hexagonal ScAuIn (P6_3/mmc) | r2SCAN | magnitude of the Au quadrupole coupling constant: 83.4 MHz | highest ν_NQR(Au): 41.7 MHz
orthorhombic ScIrAl (Pnma) | r2SCAN | magnitude of the Ir quadrupole coupling constant: 437 MHz | highest ν_NQR(Ir): 221 MHz
tetragonal CuHg2BS4 (I-4) | r2SCAN | magnitude of the B quadrupole coupling constant: 0.041 MHz | highest ν_NQR(B): 0.021 MHz
rhombohedral BaAuAl2 (R-3m) | r2SCAN | magnitude of the Au quadrupole coupling constant: 261 MHz | highest ν_NQR(Au): 130 MHz
BaIrAgGa2 (P4/mmm) | r2SCAN | magnitude of the Ir quadrupole coupling constant: 24.7 MHz | highest ν_NQR(Ir): 12.4 MHz
trigonal NiIrF6 (P-31c) | r2SCAN+U | magnitude of the Ir quadrupole coupling constant: 871 MHz | highest ν_NQR(Ir): 436 MHz
NiAu2InO6 (C2/c) | r2SCAN+U | magnitude of the Au quadrupole coupling constant: 119 MHz | highest ν_NQR(Au): 67.0 MHz
tetragonal Sr2AuZn3Sn4 (P-4m2) | r2SCAN | magnitude of the Au quadrupole coupling constant: 123 MHz | highest ν_NQR(Au): 61.3 MHz
tetragonal Mg4AuBi (P4/mmm) | r2SCAN | magnitude of the Au quadrupole coupling constant: 205 MHz | highest ν_NQR(Au): 102 MHz
tetragonal Ni2IrGa3 (P4/mmm) | r2SCAN | magnitude of the Ir quadrupole coupling constant: 91.9 MHz | highest ν_NQR(Ir): 46.0 MHz
Ba5In2Ga (Pbam) | r2SCAN | magnitude of the Ga quadrupole coupling constant: 16.6 MHz | highest ν_NQR(Ga): 8.86 MHz
monoclinic Rb2Hg2Te2S (C2/m) | r2SCAN+rVV10 | magnitude of the Hg quadrupole coupling constant: 201 MHz | highest ν_NQR(Hg): 101 MHz
Mg3IrAl3Si2 (P-62m) | r2SCAN | magnitude of the Ir quadrupole coupling constant: 153 MHz | highest ν_NQR(Ir): 76.6 MHz
monoclinic C20H15AuN2Sn (C2/c) | r2SCAN+rVV10 | magnitude of the Au quadrupole coupling constant: 1218 MHz | highest ν_NQR(Au): 611 MHz
Ca2HgCl6 (C2/m) | r2SCAN+rVV10 | magnitude of the Hg quadrupole coupling constant: 53.0 MHz | highest ν_NQR(Hg): 26.5 MHz
hexagonal Sc3CoSn (P6_3/mmc) | r2SCAN | magnitude of the Co quadrupole coupling constant: 67.6 MHz | highest ν_NQR(Co): 14.5 MHz | zz component of the Sn electric-field-gradient tensor in its principal axis system: -8.30 ×10²¹ V/m² | EFG asymmetry parameter η at the Sn site: 0.00
tetragonal Hf2AuAl (P4/mmm) | r2SCAN | magnitude of the Au quadrupole coupling constant: 234 MHz | highest ν_NQR(Au): 117 MHz
trigonal Rb3Li2AuF9 (P-3m1) | r2SCAN | magnitude of the Au quadrupole coupling constant: 436 MHz | highest ν_NQR(Au): 218 MHz
tetragonal YbRuIrSi2 (I-4m2) | r2SCAN | magnitude of the Ir quadrupole coupling constant: 280 MHz | highest ν_NQR(Ir): 140 MHz
hexagonal Y3FeGa3Sn2 (P-62m) | r2SCAN | magnitude of the Ga quadrupole coupling constant: 37.1 MHz | highest ν_NQR(Ga): 18.6 MHz | zz component of the Sn electric-field-gradient tensor in its principal axis system: -15.9 ×10²¹ V/m² | EFG asymmetry parameter η at the Sn site: 0.05
orthorhombic Ba2NiAu (Amm2) | r2SCAN | magnitude of the Au quadrupole coupling constant: 270 MHz | highest ν_NQR(Au): 152 MHz
Ca2AuSn (P4/mmm) | r2SCAN | magnitude of the Au quadrupole coupling constant: 141 MHz | highest ν_NQR(Au): 70.4 MHz
monoclinic SrIr2Sb2 (C2/m) | r2SCAN | magnitude of the Ir quadrupole coupling constant: 248 MHz | highest ν_NQR(Ir): 125 MHz
orthorhombic LiAuS (Fddd) | r2SCAN | magnitude of the Au quadrupole coupling constant: 641 MHz | highest ν_NQR(Au): 324 MHz